Simulation summary

[r2SCAN meta-GGA] CuMnCrO4 [Imma], (011) facet, top layer Mn, then Cu and, on the other side, top layer Cu, then 3 O: averaged surface energy E_surf = 1.44 J/m2, isotropic part of the mean tensile surface stress = -0.8 N/m
[r2SCAN with HSE06 band edges] spinel Y2MgS4, point defect Ho_Y, in the growth that favours it most: formation energy with the Fermi level at midgap = 0.04 eV
[r2SCAN meta-GGA] rhombohedral lanthanum aluminate [R-3c], (V_La–H_i) defect complex (remark: v_La–H_i(-4) is lower with its parts further apart; at or just beyond a band edge in HSE06): E(4-/2-) - E_VBM = 4.60 eV
[r2SCAN+U] Sr2FeTaO6 [P2_1/c], (10-1) facet, top layer half a layer of O, then half a layer of O and O: surface energy γ = 1.4 J/m2
[r2SCAN+rVV10 on a learned potential's paths] NiCo3Se8 [C2/m], Se vacancy (V_Se) diffusion, path: the easiest that leads in all three directions: 3D migration barrier = 1.47 eV
[r2SCAN meta-GGA] beta-silicon nitride, (Ge_Si–H_i) defect complex (remark: some electrons of Ge_Si–H_i(-3) may be the host's own): binding energy (Ge_Si^{2-} + H_i^{1-} -> (Ge_Si–H_i)^{3-}, positive if bound) = -0.79 eV
[r2SCAN meta-GGA] AgCu2TeO6 [C2/c], neutral point defect V_Ag, Ag-rich: ΔEf = 1.7 eV
[r2SCAN meta-GGA] CsCl-type LaHg [Pm-3m], (111) surface, ending in half a plane of Hg over La: displacement of surface mercury atoms away from the middle of the slab = -0.36 Å
[HSE06 hybrid DFT] Al2SiTe [I-42d], point defect V_Te: E(0/2+) - E_VBM = 0.70 eV, E_CBM - E(0/2+) = 0.88 eV
[r2SCAN+rVV10] lithium tetrabromogallate (LiGaBr4) [P2_1/c], (010) facet, top layer Li, then Br: surface energy γ = 0.2 J/m2
[HSE06 hybrid DFT] Bi3In4S10 [P-1], N on S's site, site 2i at 0.37 0.52 0.9 (remark: further charges may be stable): E(1-/3+) - E_VBM = 0.55 eV, E_CBM - E(1-/3+) = 1.03 eV
[r2SCAN meta-GGA] InGaAs2 [P-4m2], Cl migration by the interstitial mechanism, ordered zinc-blende, charge -1 (remark: The lowest form's or the saddle's largest moves, in the smaller cell and then in HSE06, add up to over 0.8 Å, so HSE06's value is less sure): migration barrier in the (0 0 1) plane = 0.49 eV, activation barrier for 3D migration (upper bound) = 0.96 eV
[r2SCAN with HSE06 band edges] BaCuSi2P3 [P2_1/m], point defect C_P, site 2e at 0.91 0.25 0.37, in the growth that favours it most: E_f(q = 0, EF = E_VBM) = 2.92 eV, E_f(q = -1, EF = E_VBM) = 2.95 eV
[HSE06 hybrid DFT] Ti3SnO8 [P2], (001) surface, ending in O over O and 2 Ti, from the bulk band edges: valence band maximum below the vacuum level = 8.1 eV
[r2SCAN meta-GGA] Ta4NiP [P4/mcc], (001) facet, top layer NiP, then 4 Ta and, on the other side, top layer 4 Ta, then NiP: averaged surface energy E_surf = 2.70 J/m2, isotropic part of the mean tensile surface stress = 2.6 N/m
[r2SCAN with HSE06 band edges] Zr2WO4(PO4)2 [Pbcn], interstitial O: E(0/1+) - E_VBM = 1.16 eV, E_CBM - E(0/1+) = 4.12 eV, E(1-/0) - E_VBM = 2.66 eV, E_CBM - E(1-/0) = 2.61 eV, E(2-/1-) - E_VBM = 2.97 eV, E_CBM - E(2-/1-) = 2.31 eV